Simulation summary

When the reaction O-[C3H9Si]* + Ni(dmap)2 → O-Ni(dmap)* + [C3H9Si]dmap (Ni(dmap)2 = bis(1-dimethylamino-2-propoxo)nickel) at a full inhibitor layer of (dimethylamino)trimethylsilane (bound by SiMe3(NMe2) + H* → SiC3H9* + C2H7N; 0.7 per nm²) on methylated amorphous SiO2 (a model of SiOCH), with 2.8 Si-CH3 and 1.4 OH per nm² (1.45 nm² cell, gas at 10 Pa) is calculated with transition-state theory on ωB97M-V//r2SCAN+rVV10 (remark: not checked against measurements; an unconfirmed saddle; one patch of a glass that a learned potential made; the separated products may be too high; the slab may have a lower form; with estimated vibrations), the lg(r_net / s⁻¹) per site, competing pathways excluded, T = 150 °C is -14.3, the lg(r_net / s⁻¹) per site, competing pathways excluded, T = 250 °C is -11.8 and the lg(r_net / s⁻¹) per site, competing pathways excluded, T = 350 °C is -10.1. We ran transition-state theory on HSE06-D3(BJ)//r2SCAN+rVV10 (no better than guessing on published processes) on the initial uptake of HfCl4 with no inhibitor on Si0.5Ge0.5(100), with OH on each dimer's Si and H on its Ge, on alternate sides of the row versus amorphous SiO2 with 4.1 OH per nm² (precursor gas at 10 Pa) (remark: r2SCAN+rVV10 missed its lab check on sticking probabilities; first steps on ideal surfaces, not a film's selectivity; one patch of a glass that a learned potential made; the slab has a lower form; this approach missed its lab check on selectivity) and found that its log10 of the uptake rate on hydroxylated SiGe over that on SiO2 at 150 °C is 0.0, its log10 of the uptake rate on hydroxylated SiGe over that on SiO2 at 250 °C is 0.0 and its log10 of the uptake rate on hydroxylated SiGe over that on SiO2 at 350 °C is -0.1. When MoCl5 adsorbed on a full inhibitor layer of CF3C2H4SH (bound by CF3C2H4SH → C3H4SF3* + ½ H2; 5.6 per nm²), less one molecule per cell, on clean TiN(100) (1.78 nm² of surface per supercell) is calculated with optB88-vdW//r2SCAN+rVV10 (remark: not checked against measurements; its electronic state is in doubt), the non-dissociative adsorption energy (negative if bound) is -0.63 eV. We ran optB88-vdW//r2SCAN+rVV10 on Mo(CO)6 adsorbed on a full inhibitor layer of 1,2,4-triazole (bound by triazole → C2H3N3*; 2.6 per nm²), less one molecule per cell, on clean molybdenum (110) surface (1.54 nm² of surface per supercell) (remark: not checked against measurements; the adsorbed molecule has taken so much charge that it has all but reacted) and found that its non-dissociative adsorption energy (negative if bound) is -3.45 eV.